Relaxed structures from a DFT study of interstitial O near the interface of amorphous Al2O3 on amorphous In3GaZn2O8

They can include metastable forms and reference structures, such as a clean host or a free molecule. Learned potentials proposed many of the starting structures, and made any amorphous part.

A periodic cell (Al52Ga10In30O159Zn20), relaxed in r2SCAN:
271
Lattice="11 0 0 0 11 0 0 0 26.1985" pbc="T T T"
O 7.54 9.484 0.242
O 0.334 10.075 0.196
In 8.229 3.537 0.392
O 5.528 7.16 0.61
In 2.539 3.723 0.657
Zn 3.612 0.324 0.776
Zn 6.974 0.257 0.829
O 9.212 5.207 0.98
Ga 5.715 5.271 1.043
In 3.449 7.443 1.087
In 9.4 9.124 1.075
O 5.967 3.194 1.153
O 1.306 7.734 1.15
O 3.842 5.203 1.413
In 0.081 6.028 1.412
Zn 0.026 2.373 1.639
O 9.153 2.249 1.694
O 3.268 9.661 1.728
O 3.29 2.014 1.923
Zn 1.331 9.745 1.946
O 1.023 3.936 2.265
O 5.841 0.119 2.416
O 9.432 7.501 2.391
O 8.842 10.549 2.539
O 0.838 0.76 2.578
O 6.51 5.63 2.747
Zn 8.443 5.744 2.69
In 5.323 2.125 2.796
O 3.919 7.243 3.14
Zn 4.131 5.187 3.415
Ga 2.324 1.497 3.466
Zn 8.852 2.743 3.517
Ga 10.277 0.059 3.577
O 0.546 6.476 3.584
O 0.236 9.422 3.604
In 4.273 9.415 3.559
O 7.155 1.965 3.934
O 9.431 4.521 3.98
Ga 10.192 7.725 4.097
In 7.24 10.694 4.12
O 4.698 3.518 4.227
Zn 2.282 7.085 4.245
O 6.154 8.904 4.172
O 3.519 0.314 4.274
In 0.631 4.396 4.307
O 10.076 1.564 4.584
In 6.43 6.88 4.579
O 2.631 5.263 4.797
O 1.784 2.547 4.882
O 8.547 7.148 4.999
O 2.953 8.64 5.204
Zn 1.215 9.485 5.316
O 8.928 10.212 5.428
In 6.324 2.843 5.639
O 6.854 4.963 5.643
O 10.896 8.09 5.85
O 6.321 0.459 5.963
In 8.947 5.027 6.021
Zn 4.276 0.423 6.051
In 3.181 3.84 6.118
O 5.15 6.868 6.247
O 0.091 4.794 6.307
In 9.176 1.063 6.432
Zn 1.233 1.536 6.51
O 4.511 2.304 6.609
O 8.186 2.956 6.711
In 8.955 8.492 6.836
O 1.472 10.624 6.796
Zn 0.379 6.549 7.04
In 3.822 8.147 7.101
Zn 5.917 5.461 7.321
O 10.698 1.698 7.621
O 9.396 6.471 7.582
O 4.315 10.191 7.61
O 2.117 2.866 7.711
O 1.715 7.739 7.925
O 7.16 8.768 7.859
O 4.174 4.68 7.983
In 6.399 10.758 8.001
Ga 0.898 9.512 8.135
O 8.282 0.616 8.3
O 10.116 9.438 8.496
In 3.992 2.516 8.684
In 7.775 2.778 8.813
O 6.949 4.807 8.823
O 5.92 1.699 8.958
In 0.411 3.02 9.032
O 4.404 7.8 9.139
Zn 8.755 5.6 9.153
O 9.522 3.851 9.662
In 6.496 8.009 9.685
O 1.736 9.648 9.82
In 3.88 10.015 9.78
O 3.23 1.01 9.907
In 4.375 5.38 9.92
Zn 1.826 7.599 9.943
In 9.438 10.972 9.892
O 5.994 10.017 10.195
O 8.323 7.123 10.325
O 10.841 1.399 10.435
O 1.804 3.82 10.398
Zn 1.507 0.489 10.661
O 4.552 3.364 10.666
O 7.98 1.643 10.784
O 0.246 6.768 10.768
Zn 5.984 1.875 10.948
O 5.801 6.39 11.081
O 2.947 6.463 11.069
Ga 9.818 7.779 11.228
O 9.888 9.602 11.508
Ga 2.983 2.864 11.581
In 9.321 2.847 11.697
In 1.308 5.282 11.918
Zn 7.535 6.033 11.896
O 3.733 9.493 11.92
O 2.167 1.367 12.303
In 4.439 7.46 12.284
Zn 5.678 10.266 12.284
O 5.453 1.125 12.608
O 10.899 3.683 12.581
O 7.995 4.352 12.598
O 6.232 8.478 12.755
O 2.893 4.165 12.893
O 9.068 7.076 12.856
O 10.219 0.813 13.347
Ga 10.211 9.834 13.404
Ga 0.95 1.46 13.641
O 8.907 8.273 13.682
O 0.647 8.592 13.743
In 2.602 9.507 13.674
O 0.707 5.713 13.951
O 3.396 7.538 14.002
Ga 6.033 1.738 14.241
O 5.738 3.65 14.244
Al 7.531 4.082 14.293
Al 10.922 4.189 14.258
Zn 3.959 4.349 14.398
O 7.839 2.292 14.453
O 1.539 0.009 14.617
In 7.056 8.681 14.634
O 6.409 10.658 14.741
O 0.868 2.826 14.848
Al 0.699 7.182 14.863
O 9.474 10.065 15.112
O 9.429 4.404 15.177
O 7.274 5.65 15.311
In 9.217 1.095 15.417
Al 3.641 7.612 15.845
O 3.157 9.372 15.77
O 4.069 5.752 15.872
O 10.196 7.228 15.857
O 5.271 1.57 16.02
Al 8.939 5.967 15.986
O 5.629 7.686 15.953
O 1.906 6.873 16.116
O 3.007 3.528 16.302
Al 1.91 10.504 16.321
Al 6.176 0.099 16.43
Al 5.779 5.858 16.384
Al 9.795 8.915 16.402
Al 1.254 2.641 16.621
O 8.079 8.426 16.644
Al 2.362 5.212 16.669
O 7.843 0.406 16.936
O 2.09 1.131 16.934
O 10.426 2.057 16.862
Al 4.544 2.876 16.989
O 0.635 4.351 17.022
O 0.375 9.662 16.963
O 5.732 4.198 17.235
Al 9.782 3.645 17.389
O 5.515 9.822 17.434
Al 6.546 8.26 17.52
O 8.873 5.216 17.587
O 8.041 2.925 17.847
O 3.838 7.729 17.87
O 6.605 6.415 17.981
Al 7.248 4.486 18.142
O 2.62 10.259 18.26
Al 7.899 1.291 18.438
O 2.526 5.331 18.43
Al 4.094 9.379 18.359
O 4.189 2.079 18.507
Al 0.86 9.641 18.702
Al 2.542 1.146 18.753
O 1.433 2.621 18.776
Al 2.697 6.971 18.976
Al 1.092 4.416 19.096
O 6.432 0.645 19.199
O 10.206 3.548 19.191
O 1.329 8.024 19.212
O 6.812 8.559 19.276
O 10.145 9.134 19.271
O 9.311 0.941 19.439
O 0.793 0.253 19.547
Al 10.875 1.892 19.514
O 0.031 5.803 19.46
Al 7.197 6.833 19.724
O 7.482 4.779 19.896
Al 10.647 7.48 19.932
Al 5.044 1.585 20.011
Al 9.423 5.08 19.961
O 8.909 6.85 20.058
O 4.514 9.381 20.157
Al 6.351 10.023 20.309
Al 9.456 10.384 20.279
O 3.321 0.916 20.446
O 3.421 6.798 20.568
O 1.822 4.346 20.904
O 5.911 6.424 20.895
O 5.899 2.868 20.99
O 7.947 10.238 21.083
O 0.43 1.945 21.259
Al 6.112 4.669 21.339
Al 4.806 7.796 21.317
O 5.54 0.395 21.413
Al 0.938 0.234 21.469
O 2.043 9.851 21.546
Al 3.765 10.498 21.507
O 9.819 4.668 21.64
O 0.114 7.468 21.649
Al 2.922 5.524 21.665
O 10.398 10.437 21.744
O 6.141 8.818 21.991
Al 1.349 3.129 22.095
O 4.338 4.598 22.22
Al 6.486 1.704 22.323
Al 1.669 8.189 22.399
Al 0.081 5.787 22.541
O 3.593 8.314 22.588
O 8.147 2.309 22.695
Al 7.528 9.6 22.674
O 7.159 4.875 22.841
O 1.859 6.336 22.814
O 2.738 2.44 23.01
Al 8.796 4.114 22.981
O 0.616 4.073 23.344
O 3.95 10.931 23.314
O 0.995 0.456 23.435
Al 10.419 10.017 23.438
Al 4.116 3.422 23.528
O 8.949 8.917 23.479
O 7.003 0.104 23.581
O 5.558 2.406 23.699
O 9.781 5.901 23.782
Al 2.629 0.89 23.894
O 0.718 8.838 23.866
O 4.959 6.449 24.065
Al 6.506 5.777 24.24
Al 4.102 7.92 24.215
Al 8.52 1.519 24.268
Al 9.199 7.393 24.428
Al 5.384 10.808 24.363
O 9.808 0.336 24.572
O 9.318 3.367 24.603
O 7.504 7.129 24.848
O 5.341 9.105 24.829
Al 0.045 3.858 24.977
O 3.971 3.388 25.308
O 2.77 8.045 25.34
Al 0.51 0.616 25.363
O 2.328 0.632 25.569
Al 5.651 2.584 25.602
O 6.546 4.613 25.574
Al 0.98 8.416 25.625
O 7.432 1.795 25.656
O 5.163 0.77 25.838
O 10.226 7.782 25.797
Al 6.505 8.223 25.841
O 0.435 2.338 25.869
O 0.997 4.961 25.974

A periodic cell (Al52Ga10In30O159Zn20, charge -1, net moment 1 μB), relaxed in r2SCAN:
271
Lattice="11 0 0 0 11 0 0 0 26.1985" pbc="T T T"
O 0.382 10.127 0.203
In 8.311 3.481 0.306
O 7.529 9.429 0.264
In 2.525 3.747 0.603
O 5.578 7.096 0.614
Zn 6.891 0.193 0.824
Zn 3.543 0.384 0.762
O 9.274 5.166 0.97
Ga 5.732 5.2 1.055
In 3.5 7.44 1.093
In 9.392 9.13 1.142
O 5.932 3.147 1.158
O 1.351 7.765 1.182
O 3.847 5.202 1.411
In 0.122 6.049 1.452
Zn 0.034 2.48 1.601
O 9.165 2.249 1.716
O 3.268 9.708 1.708
O 3.266 2.072 1.897
Zn 1.33 9.732 1.98
O 1.03 4.012 2.298
O 9.448 7.479 2.436
O 5.853 0.096 2.452
O 0.855 0.824 2.592
O 8.854 10.541 2.611
O 6.55 5.604 2.743
Zn 8.477 5.705 2.665
In 5.293 2.107 2.829
O 3.994 7.277 3.149
Zn 4.104 5.193 3.405
Ga 10.339 0.116 3.545
Ga 2.33 1.601 3.471
Zn 8.856 2.743 3.534
In 4.33 9.545 3.5
O 0.588 6.547 3.628
O 0.223 9.447 3.659
O 7.14 1.983 3.946
O 9.443 4.522 4.013
O 3.666 0.517 4.225
O 4.691 3.549 4.224
Ga 10.177 7.725 4.172
In 7.289 10.729 4.2
Zn 2.345 7.177 4.262
O 6.149 8.973 4.256
In 0.643 4.497 4.368
In 6.423 6.909 4.516
O 9.994 1.513 4.64
O 2.663 5.348 4.83
O 1.768 2.633 4.888
O 8.511 7.167 5.018
O 2.976 8.832 5.098
Zn 1.153 9.418 5.431
O 8.842 10.169 5.637
In 6.341 2.904 5.652
O 6.826 5.005 5.665
Zn 4.363 0.572 6.032
In 8.933 5.034 6.046
O 10.83 8.043 5.961
O 6.414 0.555 6.054
In 3.188 3.938 6.171
O 5.219 6.997 6.248
O 0.068 4.892 6.37
In 9.134 1.056 6.531
Zn 1.193 1.636 6.506
O 4.541 2.428 6.647
O 8.15 2.991 6.795
O 1.202 10.723 6.802
In 8.856 8.45 6.931
In 3.991 8.413 6.977
Zn 5.877 5.533 7.305
Zn 0.264 6.566 7.374
O 10.641 1.946 7.543
O 9.172 6.441 7.629
O 4.343 10.385 7.587
O 2.118 2.931 7.707
O 1.949 8.039 7.659
O 4.16 4.806 8.066
In 6.432 10.822 8.1
O 7.183 8.811 8.184
Ga 0.943 9.606 8.219
O 8.373 0.605 8.479
In 3.976 2.602 8.718
O 10.211 9.152 8.733
In 7.804 2.808 8.911
O 6.799 4.827 8.923
O 5.941 1.804 8.98
In 0.352 3.172 8.994
O 4.247 8.078 9.167
Zn 8.567 5.655 9.264
O 0.602 6.658 9.421
Zn 2.437 7.365 9.4
O 9.466 3.955 9.719
O 3.211 1.078 9.871
O 1.704 9.775 9.889
In 3.855 10.116 9.872
In 4.893 5.262 10.013
In 6.813 8.366 10.241
O 5.959 10.302 10.239
In 9.28 0.168 10.309
Ga 10.357 8.009 10.29
O 10.813 1.554 10.44
O 1.72 3.917 10.351
O 8.611 7.195 10.454
Zn 1.481 0.636 10.627
O 4.513 3.351 10.745
O 7.97 1.796 10.929
O 3.152 6.455 10.918
Zn 5.944 1.727 10.964
O 6.026 6.546 11.151
O 9.744 9.532 11.483
Ga 2.862 3.086 11.612
In 1.218 5.611 11.56
In 9.416 3.036 11.843
O 0.105 7.386 11.88
O 3.71 9.543 12.039
Zn 8.06 6.294 12.148
O 2.094 1.555 12.279
In 4.523 7.531 12.259
O 6.346 8.686 12.53
O 10.883 4.335 12.572
O 7.968 4.463 12.565
O 5.278 1.298 12.688
O 2.774 4.523 12.767
Zn 5.474 10.414 12.761
Ga 10.111 8.584 13.129
O 10.039 1.475 13.269
Ga 0.858 1.433 13.604
O 8.7 7.434 13.58
In 2.432 9.326 13.667
O 3.494 7.456 14.009
Ga 5.828 2.124 14.204
O 5.645 3.968 14.159
Zn 3.894 4.801 14.206
O 0.649 8.35 14.2
Al 7.553 4.202 14.265
Al 0.075 4.276 14.305
O 7.647 2.414 14.512
In 7.243 8.624 14.517
O 1.386 10.937 14.502
O 6.258 10.456 14.629
O 9.364 9.837 14.692
O 0.917 2.819 14.78
O 1.195 5.469 14.919
O 9.457 4.51 14.998
In 9.106 1.02 15.148
O 7.268 5.624 15.391
Al 0.77 7.091 15.389
O 3.115 9.393 15.704
O 5.178 1.597 15.903
O 4.022 5.771 15.905
Al 3.728 7.667 15.905
O 5.652 7.674 15.89
Al 8.942 5.894 16.004
O 10.146 7.202 16.078
Al 6.076 0.079 16.244
Al 9.729 8.972 16.238
Al 1.81 10.487 16.225
O 2.912 3.49 16.339
Al 5.758 5.835 16.391
Al 1.185 2.593 16.552
Al 2.271 5.179 16.552
O 2.03 7.077 16.58
O 8.037 8.553 16.607
O 7.762 0.386 16.747
O 10.316 1.98 16.692
O 2.009 1.08 16.892
O 0.263 9.708 16.91
Al 4.452 2.875 16.957
O 0.505 4.204 17.169
O 5.679 4.165 17.238
O 5.468 9.877 17.377
Al 9.732 3.486 17.468
Al 6.503 8.29 17.456
O 8.843 5.07 17.567
O 7.974 2.817 17.875
O 6.621 6.405 17.945
O 4.013 7.755 17.903
Al 7.218 4.396 18.125
O 2.57 10.204 18.233
Al 7.881 1.151 18.332
O 4.168 1.975 18.439
O 2.498 5.252 18.363
Al 4.099 9.417 18.372
Al 2.499 1.078 18.715
Al 0.799 9.582 18.658
O 1.378 2.508 18.829
Al 2.674 6.944 18.764
Al 1.087 4.337 19.039
O 6.446 0.562 19.209
O 1.297 7.967 19.157
O 6.799 8.557 19.231
O 10.102 3.419 19.279
O 10.127 9.056 19.288
O 9.29 0.815 19.368
O 0.002 5.694 19.504
O 0.758 0.16 19.583
Al 10.842 1.804 19.57
Al 7.184 6.822 19.656
Al 5.031 1.518 19.943
O 7.446 4.717 19.882
Al 10.645 7.401 19.91
Al 9.386 5.006 19.997
O 8.887 6.786 20.036
O 4.514 9.381 20.162
Al 6.362 9.979 20.316
Al 9.451 10.302 20.286
O 3.325 0.857 20.41
O 3.397 6.78 20.433
O 1.836 4.263 20.847
O 5.901 6.403 20.841
O 5.85 2.837 20.926
O 7.949 10.175 21.115
Al 4.769 7.758 21.231
O 0.404 1.872 21.306
Al 6.079 4.654 21.276
O 5.532 0.362 21.432
Al 0.921 0.16 21.474
Al 2.92 5.493 21.527
Al 3.762 10.47 21.508
O 0.107 7.418 21.636
O 2.054 9.807 21.578
O 9.726 4.67 21.73
O 10.384 10.373 21.765
O 6.129 8.752 21.964
Al 1.373 3.079 22.064
Al 6.393 1.721 22.249
O 4.33 4.581 22.158
Al 1.676 8.125 22.382
Al 0.123 5.746 22.538
O 3.61 8.226 22.566
O 8.091 2.126 22.693
O 1.906 6.288 22.73
Al 7.537 9.466 22.672
O 7.123 4.766 22.804
Al 8.683 3.858 22.898
O 2.767 2.386 22.964
O 0.674 4.049 23.298
O 3.928 10.87 23.337
O 0.978 0.398 23.467
Al 4.106 3.422 23.494
O 8.977 8.834 23.492
Al 10.448 9.959 23.46
O 5.547 2.377 23.675
O 7.012 10.936 23.662
Al 2.614 0.871 23.888
O 0.738 8.77 23.879
O 10.153 5.95 24.006
O 4.995 6.358 24.102
Al 8.314 1.176 24.228
Al 6.546 5.685 24.233
Al 4.113 7.819 24.193
Al 5.353 10.709 24.382
O 9.262 3.514 24.545
Al 9.296 7.356 24.494
O 9.774 0.265 24.578
O 7.574 7.032 24.833
O 5.357 9.005 24.818
Al 10.956 4.111 24.895
O 3.981 3.396 25.275
O 2.802 8.014 25.345
Al 0.461 0.706 25.359
O 2.291 0.79 25.574
Al 5.646 2.572 25.597
O 6.571 4.527 25.573
O 7.419 1.73 25.652
Al 1.01 8.437 25.653
O 5.142 0.725 25.826
O 0.317 2.452 25.821
Al 6.547 8.137 25.819
O 10.236 7.85 25.889
O 1.043 5.028 25.979

A periodic cell (Al52Ga10In30O159Zn20), relaxed in r2SCAN:
271
Lattice="11 0 0 0 11 0 0 0 26.1985" pbc="T T T"
O 0.377 10.122 0.206
In 8.318 3.475 0.306
O 7.528 9.427 0.267
In 2.531 3.751 0.604
O 5.586 7.094 0.628
Zn 6.881 0.188 0.82
Zn 3.54 0.383 0.757
O 9.272 5.16 0.986
Ga 5.736 5.197 1.058
In 3.505 7.44 1.093
In 9.392 9.131 1.136
O 5.932 3.146 1.165
O 1.355 7.763 1.187
O 3.851 5.204 1.418
In 0.117 6.054 1.446
Zn 0.04 2.486 1.596
O 9.173 2.245 1.722
O 3.269 9.71 1.71
O 3.272 2.072 1.901
Zn 1.33 9.724 1.977
O 1.036 4.012 2.305
O 9.437 7.484 2.442
O 5.858 0.088 2.463
O 0.859 0.826 2.59
O 8.853 10.536 2.615
Zn 8.472 5.705 2.67
In 5.293 2.105 2.833
O 6.544 5.599 2.761
O 3.998 7.286 3.156
Zn 4.11 5.198 3.404
Ga 10.343 0.121 3.53
Ga 2.333 1.598 3.465
Zn 8.862 2.742 3.535
In 4.331 9.548 3.498
O 0.583 6.554 3.634
O 0.222 9.45 3.663
O 7.142 1.984 3.948
O 9.443 4.52 4.024
O 3.672 0.523 4.228
O 4.693 3.552 4.24
Ga 10.172 7.732 4.17
In 7.291 10.724 4.191
Zn 2.343 7.184 4.256
O 6.132 8.98 4.306
In 0.644 4.506 4.365
In 6.418 6.911 4.518
O 9.996 1.502 4.646
O 2.661 5.352 4.825
O 1.775 2.627 4.892
O 8.507 7.164 5.029
O 2.965 8.845 5.103
Zn 1.146 9.432 5.431
O 8.834 10.157 5.644
In 6.353 2.904 5.654
O 6.829 5.006 5.69
Zn 4.387 0.57 6.024
In 8.94 5.035 6.05
O 10.824 8.053 5.966
O 6.439 0.565 6.065
In 3.209 3.925 6.137
O 5.191 6.969 6.245
O 0.077 4.904 6.375
In 9.127 1.04 6.524
Zn 1.189 1.651 6.502
O 4.551 2.422 6.655
O 8.164 2.99 6.802
O 1.12 10.745 6.807
In 8.846 8.443 6.934
In 3.99 8.416 6.97
Zn 5.859 5.526 7.311
Zn 0.27 6.58 7.372
O 10.632 2.028 7.489
O 9.181 6.438 7.64
O 4.349 10.387 7.579
O 2.112 2.931 7.696
O 1.938 8.055 7.654
O 4.152 4.791 8.072
In 6.439 10.819 8.104
O 7.173 8.803 8.182
Ga 0.925 9.602 8.225
O 8.389 0.611 8.48
In 3.98 2.599 8.715
O 10.198 9.146 8.739
In 7.803 2.804 8.915
O 6.783 4.822 8.919
O 5.943 1.8 8.988
In 0.348 3.195 9.005
O 4.231 8.082 9.155
Zn 8.547 5.655 9.263
O 0.61 6.665 9.417
Zn 2.436 7.37 9.401
O 9.458 3.959 9.72
O 3.206 1.073 9.851
O 1.702 9.78 9.887
In 3.858 10.113 9.87
In 4.88 5.259 10.027
In 6.808 8.364 10.245
O 5.962 10.3 10.235
In 9.274 0.168 10.327
O 1.729 3.927 10.347
Ga 10.347 8.009 10.294
O 10.819 1.548 10.394
O 8.604 7.192 10.451
Zn 1.482 0.635 10.619
O 4.507 3.343 10.748
O 7.968 1.797 10.931
O 3.152 6.448 10.921
Zn 5.943 1.727 10.973
O 6.019 6.548 11.148
O 9.739 9.531 11.486
Ga 2.856 3.087 11.614
In 1.215 5.621 11.562
In 9.403 3.042 11.855
O 0.093 7.383 11.879
O 3.715 9.543 12.033
Zn 8.072 6.299 12.155
O 2.084 1.554 12.264
In 4.523 7.525 12.268
O 6.342 8.686 12.531
O 10.889 4.329 12.563
O 7.96 4.468 12.558
O 5.27 1.292 12.689
O 2.77 4.523 12.772
Zn 5.473 10.411 12.77
Ga 10.107 8.596 13.14
O 10.04 1.468 13.252
Ga 0.856 1.428 13.601
O 8.697 7.441 13.58
In 2.436 9.327 13.668
O 3.489 7.455 14.009
O 5.643 3.963 14.149
Ga 5.83 2.12 14.205
Zn 3.889 4.782 14.226
O 0.652 8.349 14.192
Al 7.549 4.205 14.262
Al 0.075 4.28 14.301
O 7.652 2.415 14.494
In 7.239 8.619 14.528
O 1.391 10.938 14.498
O 6.262 10.459 14.625
O 9.368 9.838 14.691
O 0.92 2.821 14.768
O 1.197 5.472 14.912
O 9.454 4.517 14.981
In 9.104 1.019 15.143
O 7.266 5.628 15.384
Al 0.771 7.094 15.386
O 3.119 9.395 15.699
O 5.181 1.598 15.9
O 4.024 5.776 15.907
Al 3.729 7.671 15.909
O 5.655 7.679 15.889
Al 8.942 5.896 15.997
O 10.146 7.205 16.072
Al 6.076 0.08 16.245
Al 9.731 8.975 16.243
Al 1.817 10.489 16.227
O 2.919 3.497 16.321
Al 5.761 5.84 16.393
Al 1.19 2.595 16.544
Al 2.271 5.183 16.553
O 2.029 7.078 16.578
O 8.038 8.558 16.608
O 7.763 0.389 16.742
O 10.319 1.987 16.674
O 2.016 1.086 16.885
O 0.267 9.711 16.907
Al 4.455 2.878 16.953
O 0.51 4.205 17.162
O 5.685 4.167 17.232
O 5.47 9.878 17.377
Al 9.733 3.485 17.467
Al 6.505 8.293 17.461
O 8.846 5.069 17.557
O 7.978 2.817 17.873
O 6.625 6.408 17.943
O 4.013 7.759 17.9
Al 7.221 4.397 18.122
O 2.572 10.207 18.224
Al 7.882 1.151 18.332
O 4.171 1.981 18.435
O 2.499 5.252 18.361
Al 4.101 9.42 18.375
Al 2.504 1.081 18.71
Al 0.801 9.584 18.655
O 1.378 2.507 18.823
Al 2.677 6.945 18.762
Al 1.092 4.332 19.039
O 6.447 0.563 19.207
O 1.297 7.966 19.154
O 6.801 8.558 19.233
O 10.107 3.42 19.275
O 10.127 9.057 19.28
O 9.294 0.815 19.364
O 0.007 5.691 19.511
O 0.762 0.159 19.581
Al 10.845 1.803 19.571
Al 7.185 6.822 19.657
Al 5.034 1.523 19.94
O 7.451 4.719 19.879
Al 10.645 7.404 19.897
Al 9.385 5.001 20.002
O 8.893 6.785 20.033
O 4.516 9.383 20.163
Al 6.364 9.981 20.318
Al 9.451 10.301 20.283
O 3.329 0.861 20.404
O 3.4 6.78 20.429
O 1.838 4.257 20.842
O 5.903 6.403 20.843
O 5.852 2.841 20.925
O 7.951 10.175 21.117
Al 4.77 7.759 21.232
O 0.407 1.868 21.306
Al 6.08 4.656 21.279
O 5.534 0.366 21.432
Al 0.923 0.156 21.472
Al 2.923 5.488 21.517
Al 3.768 10.48 21.505
O 0.111 7.415 21.629
O 2.063 9.808 21.579
O 9.725 4.665 21.733
O 10.39 10.361 21.76
O 6.127 8.754 21.967
Al 1.377 3.074 22.064
Al 6.391 1.726 22.25
O 4.328 4.582 22.161
Al 1.686 8.133 22.385
Al 0.117 5.734 22.539
O 3.609 8.21 22.571
O 8.091 2.122 22.699
O 1.895 6.287 22.71
Al 7.538 9.462 22.673
O 7.124 4.763 22.807
Al 8.681 3.853 22.904
O 2.769 2.382 22.966
O 0.679 4.048 23.297
O 3.929 10.866 23.337
O 0.976 0.392 23.466
Al 4.106 3.421 23.497
O 8.981 8.831 23.492
Al 10.451 9.959 23.459
O 5.547 2.378 23.678
O 7.011 10.928 23.668
Al 2.613 0.865 23.887
O 0.739 8.765 23.877
O 10.155 5.952 24.004
O 4.995 6.349 24.119
Al 8.309 1.165 24.23
Al 6.549 5.68 24.239
Al 4.116 7.812 24.198
Al 5.352 10.703 24.384
O 9.265 3.519 24.549
Al 9.296 7.354 24.495
O 9.774 0.261 24.579
O 7.575 7.03 24.837
O 5.354 9 24.826
Al 10.961 4.103 24.895
O 3.983 3.395 25.28
O 2.8 8.004 25.347
Al 0.459 0.702 25.359
O 2.287 0.782 25.573
Al 5.648 2.572 25.599
O 6.576 4.522 25.581
O 7.42 1.728 25.656
Al 1.011 8.43 25.653
O 5.144 0.721 25.83
O 0.318 2.449 25.82
Al 6.548 8.132 25.822
O 10.239 7.838 25.895
O 1.042 5.024 25.983
